Computed values

CaPb2Te3 [P-3m1], on the lattice of SrPb2Te3 by GLLB-SC → computed VBM–CBM gap 2.15 eV